DFT results

With GGA-PBEsol, we obtain for the point defect Sn_B in c-BN (net charge +1 e) (remark: from a small supercell, whose images affect the defect strongly) an on-site force constant of Sn (in any direction) of 45.6 eV/Å². With ωB97M-V//ωB97X-D3(BJ), we obtain for gaseous B(OMe) (name: methoxoboron) a B 2s share of the orbital emptied by vertical ionization of 67 %, a B 2p share of the orbital emptied by vertical ionization of 22 % and a root-mean-square radius of the orbital emptied by vertical ionization of 1.2 Å. Calculations on the reaction HfCl4 → HfCl3* + Cl* at a full inhibitor layer of acetylacetone (enol) (bound by Hacac + OH* → C5H7O2* + H2O; 2.8 per nm²) on wurtzite CoO(0001) with 5.7 bridging OH per nm² (a model of native cobalt oxide) (cell footprint 1.40 nm², gas pressure set to 10 Pa) with transition-state theory on r2SCAN+rVV10 (remark: not checked against measurements; an unconfirmed saddle; other bonds change too; the product can fall back, so it assumes a further step that takes 1 s; with estimated vibrations) yield a log10 of the net rate per site in s⁻¹, ignoring competing reactions (150 °C) of 3.9, a log10 of the net rate per site in s⁻¹, ignoring competing reactions (250 °C) of 3.5 and a log10 of the net rate per site in s⁻¹, ignoring competing reactions (350 °C) of 3.2. With harmonic transition-state theory on optB88-vdW//rev-vdW-DF2, we obtain for PF* dissociation into F* and P* on the Si-terminated (10-11) surface of hexagonal MoSi2 (remark: the same calculation in rev-vdW-DF2 missed its lab check on barriers) a log10 of the forward rate constant in s⁻¹ (200 °C) of 9.6, a log10 of the forward rate constant in s⁻¹ (300 °C) of 10.1, a log10 of the forward rate constant in s⁻¹ (400 °C) of 10.5 and a log10 of the backward rate constant in s⁻¹ (300 °C, per site at unit coverages) of -2.0. With DLPNO-CCSD(T)/CBS//B3LYP-D4 plus ωB97M-V/SMD solvation with no outer waters, we obtain for the reaction [SiO(OH)3]⁻ + C2H4O3 ⇌ [Si(C2H2O3)(OH)3]⁻ + H2O in aqueous solution (ligand, in any protonation state: glycolate) (remark: not checked against measurements, and ωB97M-V/SMD's mean absolute error on binding constants is 8.1 log units) a log10 of the equilibrium constant at 25 °C of 9.8. Calculations on interstitial Ir in 4H-SiC (space group P63mc) (net spin 0 μB at charge +1 and 1 μB at charge 0) with HSE yield a mass-weighted displacement ΔQ between the charge states (+1/0) of 3.30 amu^½ Å and a largest displacement of an atom between the charge states (+1/0) of 0.40 Å. Calculations on the third intermediate in the aqueous cleavage of the Ge-O bond of Ge(OH)3-OSiH3 (a cluster model of SiGe's oxide) by two HF (3 further explicit waters, etchant at 1 mol/L, its parts already together, associative path; at this point: adduct) with ωB97M-V/SMD//B3LYP-D4 yield a Ge-O Wiberg bond order (bond to the leaving group) of 0.63, an intrinsic atomic orbital charge on the central Ge of 1.76 e and an intrinsic atomic orbital charge on the leaving O of -1.00 e. Calculations on a Ga atom (bonded to 5 O; 3.45 Å from the defect) at an O vacancy (charge +2; the missing O was bonded to 1 In and 2 Ga; nearest metals In at 2.2 Å, Ga at 2.7 Å, Ga at 2.8 Å, In at 3.3 Å and Ga at 3.5 Å) in amorphous phase of In-Ga-Zn-O with 1:4:1 cation stoichiometry with r²SCAN (remark: such values missed their lab check; a learned potential made the glass) yield a quadrupole coupling C_Q of ⁷¹Ga of 15.7 MHz and a field-gradient asymmetry η of 0.40. Calculations on an O atom (bonded to 1 In, 1 Ga and 1 Zn; 3.62 Å from the defect) at an O vacancy holding one H (charge -1; as H on metal; the missing O was bonded to 3 Ga and 1 Zn; nearest metals Ga at 2.0 Å, Ga at 2.2 Å, Ga at 2.4 Å, Zn at 2.4 Å and Ga at 3.0 Å) in amorphous In-Ga-Zn oxide (In:Ga:Zn = 1:3:2) with r²SCAN (remark: such values missed their lab check; a learned potential made the glass; it may ionize in a larger cell; metals trap two of the electrons, and in HSE06 such forms are almost never as stable as charge +1; includes a lasting rearrangement of the glass) yield a quadrupole coupling C_Q of ¹⁷O of 5.04 MHz and a field-gradient asymmetry η of 0.61. Calculations on the point defect La_As in As2Se3 (space group C2/m, No. 12) (Wyckoff letter i, multiplicity 4, bonded to 3 Se, mean bond length 2.47 Å) with DD-RSH-CAM yield a distance from the La atom to its nearest neighbour, Se (charge 0) of 3.01 Å and a displacement of the La atom from the lattice site (charge 0) of 0.98 Å. Calculations on L12 Sn3La (space group Pm-3m, No. 221) (r2SCAN-optimized geometry) with HSE06 + Boltzmann transport with a constant mean free path (remark: the same calculation in r2SCAN missed its lab check) yield an ordinary weak-field Hall coefficient at 295 K (negative if electron-like) of -0.756 ×10⁻¹⁰ m³/C. With rev-vdW-DF2, we obtain for adsorbed cyclo[CH(SiI3)CHCHCHCH] on the Si-terminated NbSi2(10-12) surface (remark: this method missed its lab check on binding energies) a harmonic free energy of adsorption at 10 Pa (200 °C) of 0.02 eV, a harmonic free energy of adsorption at 10 Pa (300 °C) of 0.35 eV and a harmonic free energy of adsorption at 10 Pa (400 °C) of 0.68 eV. Calculations on the gas-phase bond fission of TiCl2I yielding TiCl2 + I with ωB97M-V//ωB97X-D3(BJ) (remark: not checked against measurements) yield a bond dissociation energy at 0 K of 2.80 eV. Calculations on interstitial O in a non-crystalline In-Ga-Zn mixed oxide (In:Ga:Zn = 3:1:2 by moles of metal) (at a site where it rests at charge 0 as a peroxide ion, with O bonded to In at 2.12 Å, In at 2.20 Å, and O bonded to Zn at 2.03 Å, In at 2.19 Å, In at 2.27 Å, Fermi level at the conduction band minimum, against ½O2) with HISS (remark: a learned potential made the glass; not checked against measurements, and a related check on crystals missed; one site in one model) yield a formation energy (charge 0) of 0.87 eV and a formation energy (charge -2) of -1.25 eV. With r²SCAN, we obtain for a Va_Co-Re_Co pair in fluorite-type CoSi2 (in the lowest-energy configuration along its migration path) (remark: not checked against measurements) a relaxation volume of 3.6 Å³. Calculations on the Ru + Ag system (two neutral atoms in free space) (lowest-lying state found, taken as positive with the positive pole at Ag) with scalar-relativistic r2SCAN yield a dipole moment (2.4 Å apart) of -0.53 D.